1. BaSrLa₂CoTe₂O₁₂ (#146): r2SCAN+rVV10 electron effective mass m* 4.32 m_e
2. La₅Lu₃Si₈O₂₈ (#1): SG4 (remark: doubtful) electron effective mass m* 1.82 m_e
3. AlSF (#156): HSE06+D3 (remark: doubtful) electron effective mass m* 0.45 m_e
4. SrAl₂Ge₂O₈ (#147): DFT (LDA) electron effective mass m* 0.43 m_e
5. platinum disulfide (PtS₂) (#166), freestanding sheet, 1 ML: HSE06+D3 electron effective mass m* 0.36 m_e
6. Cs₂AgCoI₂Cl₄ (#12): DFT (r2SCAN) electron effective mass m* 1.98 m_e
7. Rb3K2AgSb2 (R-3m): AM05 electron effective mass m* 0.16 m_e
8. ordered Cd₀.₇₅Hg₀.₂₅S₀.₅Se₀.₅ (#160): DFT (r2SCAN) electron effective mass m* 0.08 m_e